Computed values

Task: estimate the HSE06 ΔSCF on r2SCAN+rVV10 geometries result for a surface Ga atom (bonded to 3 O, and to Cl of the adsorbate; level with the adsorbate-free surface's top heavy atom) beside intact adsorbed MoO2Cl2 on adsorbate-free β-Ga₂O₃(010) (adsorbed at an areal density of 0.73/nm²) (remark: its lab check passed, but had no case like this; the surface is metastable, as it has a lower form; at best metastable, as a reacted form is lower).
Answer: Ga 2p3/2 CLS relative to the substrate component 0.07 eV

Q: What does HSE06 ΔSCF on r2SCAN+rVV10 geometries give for a surface Ga atom (bonded to 3 N, and to O of the adsorbate; level with the adsorbate-free surface's top heavy atom; Ga-N 1.91 to 1.94 Å, Ga-adsorbate O 2.08 Å) beside intact adsorbed CO2 on GaN(10-10) (clean surface) (adsorbed at an areal density of 1.01/nm²) (remark: its lab check passed, but had no case like this)?
A: The Ga 2p3/2 CLS relative to the substrate component is 1.22 eV.

Task: estimate the r2SCAN ΔSCF on r2SCAN+rVV10 geometries result for a Ga atom (bonded to 3 C, and to O of the surface) of intact adsorbed GaEt3 on amorphous Al₂O₃ bearing 7.2 fluorine atoms per square nanometer (adsorbed at an areal density of 0.90/nm²) (remark: not checked against measurements; one small patch, and a learned potential made the glass; the surface is metastable, as it has a lower form; a bond of the surface opens).
Answer: Ga 2p3/2 core-level binding-energy shift relative to Ga bonded to 3 C in gaseous GaEt3 1.10 eV, initial-state part of the Ga 2p3/2 shift (relative to Ga bonded to 3 C in gaseous GaEt3) 1.89 eV and final-state (screening) part of the Ga 2p3/2 shift (relative to Ga bonded to 3 C in gaseous GaEt3) -0.79 eV

Q: What does PBEsol ΔSCF on r2SCAN+rVV10 geometries give for a surface Ga atom (bonded to 2 As, and to O of the adsorbate; 0.6 Å below the adsorbate-free surface's top heavy atom) beside adsorbed atomic O on GaAs(110) (clean surface) (adsorbed at an areal density of 0.74/nm²) (remark: its lab check passed, but had no case like this; a bond of the surface opens)?
A: The Ga 2p3/2 CLS relative to the substrate component is 0.28 eV.